Q: What does HSE give for the Zr–Hf complex (Zr_Al–Hf_Al) in AlN (charge -1, spin 1/2, about Cs symmetry, nucleus: Al with 4 N at 1.83 to 1.90 Å, 3.22 Å from the atom with the most spin, mean of 2 alike) (remark: the isotropic part lacks core polarization)?
A: The ²⁷Al isotropic hyperfine coupling constant is 23.2 MHz and the axial part b of the aluminum-27 hyperfine interaction (A∥ = A_iso + 2b) is 1.34 MHz.

Q: What does rev-vdW-DF2 give for Co(acac)2 adsorbed on Si-terminated CoSi2(111) precovered with 8.1 H per nm² (1.49 nm² cell, acac: acetylacetonate) (remark: the layer has a lower arrangement that the search missed)?
A: The d(Co_ads–Si_surf), shortest is 2.31 angstrom, the shortest bond from adsorbate Co to surface Co is 2.60 angstrom, the d(C_ads–Co_surf), shortest is 2.11 angstrom, the d(O_ads–Si_surf), shortest is 1.73 angstrom, the d(C_ads–Si_surf), shortest is 1.99 angstrom and the r_max(C–C), adsorbate-internal bonds is 1.52 angstrom.

Q: What does HSE06 on r²SCAN geometries give for an O atom (bonded to 2 In and 1 Ga; 3.98 Å from the defect) at interstitial H (charge -1; as H on metal; nearest metals In at 1.8 Å, Ga at 2.5 Å, Zn at 2.7 Å, In at 3.0 Å and Ga at 3.1 Å) in amorphous In-Ga-Zn oxide (In:Ga:Zn = 3:2:1) (remark: such values missed their lab check; a learned potential made the glass; usually not the lowest form at this charge)?
A: The electric quadrupole coupling constant C_Q of the O-17 nucleus is 3.72 MHz.

Task: estimate the PBEsol ΔSCF on r²SCAN+rVV10 geometries result for a surface O atom (bonded to 2 Ti, and to Si of the adsorbate; 0.3 Å above the adsorbate-free surface's top heavy atom) beside reacted SiCl4 (split into Cl3Si (on O and Ti) and Cl (on Ti)) on pristine anatase TiO2(101) (adsorbed at a surface density of 0.86 × 10¹⁴ per cm²) (remark: its lab check passed, but had no case like this; other products may be lower).
Answer: O 1s BE (vs. E_vac of the adsorbate-free surface, one-point calibration to experiment) 536.87 eV and O 1s binding energy shift relative to the substrate peak 1.20 eV

Q: What does rev-vdW-DF2 give for the reaction AlH(dmap)* → Al(dmap)* + H* on Al/Cu-terminated η2-CuAl(001) (axes b < c < a) (dmap: 1-dimethylamino-2-propoxide) (remark: this method puts whole depositions too far uphill)?
A: The reaction energy with each species adsorbed separately is 0.29 eV.

Task: estimate the HSE06-D3(BJ)//r²SCAN+rVV10 result for the ligand transfer F* + AlH(CH3)2 → H* + AlF(CH3)2, which hands H to a top Zr atom (originally bonded to 5 F and 3 O) on fluorinated monoclinic ZrO2(-111) surface at a F coverage of 18.0 nm⁻² (surface unit cell of 1.33 nm²) (remark: r2SCAN+rVV10 missed its lab check on barriers; a higher saddle may lie on the way; a lower path may exist; the saddle may be that of another motion; the starting site has a lower form; the surface is metastable, as it has a lower form).
Answer: Ea from the adsorbed state 0.73 eV, ETS relative to the separated reactants -1.14 eV and reverse activation barrier relative to the adsorbed products 0.26 eV

Task: estimate the rev-vdW-DF2 result for the reaction Sc(MeCp)3* → Sc(cyclo[C(CH2)CHCHCHCH])(MeCp)2* + H* on Al/Sc-terminated Al3Sc(111) precovered with 2.0 (MeCp) per nm² (2.03 nm² surface supercell) (remark: this method missed its lab check on clean surfaces' barriers; the surface itself rearranges; any barrier to entering the layer is left out).
Answer: ETS relative to the gas-phase reactant -0.03 eV

Q: What does CCSD(T)//ωB97X-D3(BJ) give for the gas-phase formation of AlHCl2 and CH4 from AlH(CH3)Cl and HCl by protonolysis (remark: the same calculation in ωB97M-V missed its lab check on activation energies)?
A: The enthalpy of activation at 298 K (singlet pathway, from separated reactants) is 13.4 kJ mol⁻¹.